formula & method & remark & enthalpy change of dissociation at 298 K [kJ/mol] \\
\hline
gas-phase reaction [Cu(OH)]2 → 2 Cu(OH) & r²SCAN-D4//PBE0-D3(BJ) & not checked against measurements & 222.9 \\